When Y₂GaS [R-3m, no. 166] is calculated with r²SCAN (remark: metallic, and in good metals electrons carry most of the heat), the ratio of bulk to shear moduli (K/G) is 1.72, the v_l is 5.25 km/s, the shear sound velocity is 3.00 km/s, the Debye velocity is 3.34 km/s, the Debye temperature is 348 K and the κ_L,min is 0.77 W m-1 K-1.

When Au₂Zn₂In [I4/mmm, no. 139] is calculated with r²SCAN, the imaginary part of the interband dielectric function at 0.5 eV is 69, the imaginary part of the interband dielectric function at 0.75 eV is 65, the imaginary part of the interband dielectric function at 1 eV is 68, the imaginary part of the interband dielectric function at 1.25 eV is 34, the imaginary part of the interband dielectric function at 1.5 eV is 27 and the imaginary part of the interband dielectric function at 2 eV is 21.

We ran r²SCAN+rVV10 on SrLaAuS₃ [P2₁/m, no. 11] and found that its minimum gold–sulfur bond distance d_min is 2.52 angstrom, its minimum lanthanum–sulfur bond distance d_min is 2.86 angstrom and its minimum strontium–sulfur bond distance d_min is 3.03 angstrom.

When LaCoPdSb₂ [P4/nmm, no. 129] is calculated with r²SCAN, the elastic shear modulus is 42.6 GPa, the Young's modulus (Y) is 113 GPa, the Poisson ratio (ν) is 0.33, the theoretical density is 8.65 g/cm^3, the bulk modulus of elasticity is 109 GPa and the A_U is 0.07.

We ran r²SCAN on Pt₂PdSb [P4/mmm, no. 123] and found that its elastic constant C11 is 214 GPa, its elastic constant C12 is 202 GPa, its elastic constant C13 is 166 GPa, its elastic constant C33 is 232 GPa, its elastic constant C44 is 10.0 GPa and its elastic constant C66 is 61.3 GPa.

When CaYRhPt [P4mm, no. 99] is calculated with r²SCAN, the unscreened free-carrier plasma energy ħω_p is 2.71 eV, the smallest principal Drude plasma energy ħω_p is 2.22 eV, the lowest plasmon energy is 11.44 eV, the localized surface plasmon resonance quality factor −ε_1/ε_2 at 633 nm is 0.92, the absorptance averaged over the solar spectrum in the opaque limit is 34 % and the light transmittance τ_v of a 10 nm layer is 39 %.

When Zr2Rh3Zn [P-3m1] is calculated with r²SCAN, the abs. cross section per particle volume (small sphere in water, 400–700 nm) is 11 μm²/μm³ and the abs. cross section per particle volume (small sphere in water, 700–1350 nm) is 6.6 μm²/μm³.

We ran r²SCAN on ScPd6Ga [Cmmm] and found that its n(Sc 3d) per atom summed over filled states is 1.7, its centroid of the occupied Sc 3d PDOS (E_F = 0) is -2.60 eV, its n(Pd 4d) per atom summed over filled states is 9.3, its centroid of the occupied Pd 4d PDOS (E_F = 0) is -2.72 eV, its n(Ga 4s) per atom summed over filled states is 1.3 and its centroid of the occupied Ga 4s PDOS (E_F = 0) is -6.25 eV.

We ran r²SCAN on Ta3Be2 [P4/mbm] and found that its electronic density of states N(E_F) with SO coupling is 0.73 per eV per atom and its cohesive energy with SOC is 6.24 eV atom⁻¹.

When LaNi₂Cu₄ [I4/mmm, no. 139] is calculated with r²SCAN, the ⟨q_Bader⟩(La) is 1.39 e, the ⟨q_Bader⟩(Ni) is -0.21 e and the ⟨q_Bader⟩(Cu) is -0.25 e.

We ran r²SCAN on Fe₂SnSb₂ [C2/c, no. 15] and found that its NN Fe–Fe separation is 2.45 angstrom, its minimum iron–antimony bond distance d_min is 2.59 angstrom and its minimum iron–tin bond distance d_min is 2.67 angstrom.

When LiHg₂CdF₈ [P-1, no. 2] is calculated with r²SCAN, the electronic density of states N(E_F) with SO coupling is 0.36 per eV per atom.

We ran r²SCAN+U shifted to the HSE06 gap on Ba₃VO₅ [I4/mcm, no. 140] and found that its theoretical energy difference ΔE (absorption onset minus band gap) is 0.89 eV, its direct-transition absorption onset at α = 10 × 10⁴ cm⁻¹ is 5.80 eV, its direct optical absorption coefficient α at λ = 589 nm is 0.00 per μm and its theoretical maximum power conversion efficiency of a 0.5 μm thick solar cell from direct absorption is 1.6 %.

When BaSrPt [C2/m, no. 12] is calculated with r²SCAN+rVV10, the compression modulus is 18 GPa.

When SmCuW₂O₈ [P-1, no. 2] is calculated with r²SCAN, the n(O 2p) per atom summed over filled states is 4.8 and the normalized first moment of the occupied O 2p projected density of states about the VBM is -4.83 eV.

We ran HSE06 on RbCaUBr₆ [P-31c, no. 163] and found that its theoretical E_g is 3.3 eV.